{"formula": "Mo", "sg": "Im-3m", "case": "free-standing 1.18 nm thick (111) film, 13 atomic layers, with 5.8 F atoms/nm² adsorbed in an ordered layer on the top face", "xc": "RPBE on rescaled r2SCAN geometries", "remark": "not checked against measurements", "E_ads per F atom (vs. ½ F₂, negative = exothermic, ZPE excluded) [eV]": -3.95}